Simulation summary

C5H4CuN2O4 (P21/c, No. 14) was studied in r²SCAN+rVV10, where its monolayer thickness between outermost atomic centers equals 7.39 Å, its stacking period per layer in the parent crystal equals 8.25 Å and its min. interlayer contact length equals 1.79 Å.

A (111) slab of Cu2MoO4 (Fddd, No. 70) (terminated by half a plane of Cu, with CuO3 beneath) was studied in DFT (r2SCAN), where its half the trace of the surface stress tensor (tensile positive) equals -0.2 N/m.

Within r²SCAN+rVV10, a (100) slab of cubic antiperovskite La3AlN (LaAl-terminated, with La2N beneath and, on the other side, La2N-terminated, with LaAl beneath) is found to have a γ_avg of 1.02 J m⁻² and a mean surface stress (fxx + fyy)/2 (tension positive) of 1.1 N/m.

A (11-1) slab of Zn2Si2As3P (C2, No. 5) (SiAs-terminated, with ZnAs beneath, from the bulk band edges) was studied in hybrid DFT (HSE06), where its electron affinity equals 3.74 eV.

Within r²SCAN+U, a (010) slab of MnVSbO6 (Pbcn, No. 60) (terminated by 2 O, with Mn beneath) is found to have an outward shift δz of outer O atoms with respect to mid-slab of 0.01 Å.

Within r²SCAN+rVV10 with HSE06 band edges, the F_Se defect in Cu2CdSnTeSe3 (Cm, No. 8) (2a site (0.88, 0, 0.77), most favorable growth conditions for the defect) is found to have an E_form (EF at midgap) of 1.30 eV.

A (001) slab of CsI4 (P21/c, No. 14) (CsI-terminated, with I beneath) was studied in r²SCAN+rVV10, where its half the trace of the surface stress tensor (tensile positive) equals 0.1 N/m.

Within DFT (r2SCAN), the (001) surface of SnGe3O8 (Immm) (ending in 2 O over SnGe3O4) is found to have a surface formation energy of 1.16 J m⁻².

The H_i defect in Cu2CdGeSe2S2 (C2, No. 5) was studied in r²SCAN with HSE06 band edges, where its (+1/-1) thermodynamic transition level above the valence band edge equals 1.08 eV and its (+1/-1) thermodynamic transition level below the conduction band edge equals 0.13 eV.

A (211) slab of RbAu (Pm-3m, No. 221) (RbAu-terminated, with RbAu beneath, from the bulk band edges) was studied in hybrid DFT (HSE06), where its electron affinity equals 2.63 eV.

Within hybrid DFT (HSE06), Mg_i diffusion in corundum Al2O3 (charge state +2) is found to have a migration energy (Em) for three-dimensional transport of 2.51 eV.

The Cl_i defect in InP (defect formation energy minimized over growth conditions) was studied in r²SCAN+rVV10 with HSE06 band edges, where its E_form (EF at midgap) equals 2.62 eV.

Within r²SCAN+rVV10 with HSE06 band edges, N vacancy in C6H4Ag2N8 (Pna21) (site 4a at 0.15 0.28 0.47, in equilibrium with the phases into which the crystal would decompose) (remark: further charges may be stable; Its formation energy is below zero at every Fermi level, so either the crystal takes up this defect in bulk, or a competing phase that would limit it isn't listed) is found to have a formation energy in the +1 charge state with the Fermi level at the valence band maximum of -2.56 eV and a formation energy in the 0 charge state with the Fermi level at the valence band maximum of -0.65 eV.

The Pb_Bi defect in BiSnBS4 (P21, No. 4) (defect formation energy minimized over growth conditions) was studied in r²SCAN+rVV10 with HSE06 band edges, where its E_form (EF at midgap) equals 0.21 eV.

Within r²SCAN with HSE06 band edges, the F_O defect in HfSnSi2O7 (C2, No. 5) (4c position, (x, y, z) = (0.14, 0.19, 0.26), growth chemical potentials minimizing the defect's E_form) is found to have a formation energy in the +1 charge state with the Fermi level at the valence band maximum of -1.07 eV, a formation energy in the 0 charge state with the Fermi level at the valence band maximum of 1.60 eV and a formation energy in the -1 charge state with the Fermi level at the valence band maximum of 4.87 eV.

Within DFT (r2SCAN), a (31-2) slab of HgCd4O5 (C2/m, No. 12) (HgCd4O5-terminated, with HgCd4O5 beneath) is found to have a half the trace of the surface stress tensor (tensile positive) of 2.3 N/m.